First-principles data

| formula | space group | system | functional | remark | result |
|---|---|---|---|---|---|
| Bi3In5S12 | C2/m | interstitial In | r²SCAN with HSE06 band edges | further charges may be stable | zero phonon line (hole capture at charge +1) 1.12 eV; relaxation energy (hole capture at charge +1) 0.47 eV; mean phonon energy (hole capture at charge +1) 21 meV; lower bound on the Huang Rhys factor (hole capture at charge +1) 23.0; classical barrier to nonradiative capture (hole capture at charge +1) 0.22 eV; emission peak if radiative (hole capture at charge +1) 0.65 eV |
| monoclinic dilithium peroxide | C2/m, monoclinic | O monovacancy | r²SCAN with HSE06 band edges | - | transition level above valence band (0/-1) 2.62 eV; transition level below conduction band (0/-1) 2.28 eV |
| cubic carbon | Fd-3m, cubic | substitutional Be impurity complexed with a substitutional B impurity | r²SCAN | - | binding energy (positive if they attract) (B_C(-1) + Be_C(+1) → B_C–Be_C(0)) 1.65 eV; binding energy (positive if they attract) (B_C(-1) + Be_C(0) → B_C–Be_C(-1)) 1.10 eV; binding energy (positive if they attract) (B_C(-1) + Be_C(-1) → B_C–Be_C(-2)) -1.04 eV |
| diamond cubic Si | Fd-3m | Bi on Si's site next to interstitial Cl | HSE | Bi_Si–Cl_i(+2) is lower with its parts further apart; shallow levels aren't counted | highest stable charge 2 e |
| rhombohedral InGeTe₂ | R-3m, rhombohedral | - | r²SCAN+rVV10 | - | nearest neighbours (Ge–Te) 2.98 Å; nearest neighbours (In–Te) 3.08 Å |
| m-zirconium(IV) oxide | - | Hf at the Zr position complexed with C at the O position | PBE0 | C_O–Hf_Zr(+6) may not be converged; C_O(+6) may not be converged | binding energy (positive if they attract) (C_O(+6) + Hf_Zr(0) → C_O–Hf_Zr(+6)) 0.06 eV |
| olivine-type Mg₂GeS₄ | - | Ge monovacancy | HSE | further charges may be stable | transition level above valence band (-2/-4) 2.80 eV; transition level below conduction band (-2/-4) 0.69 eV |
| rhombohedral CaSnF₆ | R-3, rhombohedral | Sn antisite on the Ca site | r²SCAN with HSE06 band edges | further charges may be stable | zero phonon line (hole capture at charge 0) 4.23 eV; relaxation energy (hole capture at charge 0) 1.89 eV; mean phonon energy (hole capture at charge 0) 50 meV; lower bound on the Huang Rhys factor (hole capture at charge 0) 38.1; classical barrier to nonradiative capture (hole capture at charge 0) 0.72 eV; emission peak if radiative (hole capture at charge 0) 2.34 eV |
| triclinic YZr₄O₉ | P1, triclinic | (001)-oriented surface, YO-terminated, with O, Zr and 2 O beneath and, on the other side, O-terminated, with Zr and O beneath | r²SCAN | - | mean surface energy 1.37 J/m²; mean tensile surface stress averaged over directions -0.3 N/m |
| β-carborundum | - | C antisite on the Si site complexed with Al at the Si position | HSE | - | net spin moment (charge +1) 0 μB; net spin moment (charge 0) 1 μB; net spin moment (charge -1) 0 μB |
| monoclinic Sc₄SiTe₃ | P2/c, monoclinic | (010)-oriented surface, terminated by 2 Te, with 2 Sc beneath | r²SCAN | - | work function 3.49 eV |
| hexagonal yttrium orthoscandate | P6₃cm, hexagonal | Mg at the Sc position | HSE | - | transition level above valence band (+1/-1) 0.81 eV; transition level below conduction band (+1/-1) 4.06 eV |
| monoclinic hafnium(IV) oxide | - | Zr at the Hf position complexed with Ca at the Hf position | r²SCAN | the host may rearrange around Ca_Hf–Zr_Hf(0) | metastable transition level above valence band (0/-1) 0.54 eV |
| monoclinic CrNbSe₄ | P2/m, monoclinic | - | r²SCAN+rVV10 | - | computed layer band gap 0.00 eV |
| hexagonal Zr₅Sn₃P | P6₃/mcm, hexagonal | tin–zirconium anti-site defect pair, charge: 0 | r²SCAN | - | energy to exchange two nearby atoms 4.26 eV |
| Ga3AlN4 | P-43m | N vacancy | HSE | - | transition level above valence band (0/-1) 3.57 eV; transition level below conduction band (0/-1) 0.06 eV |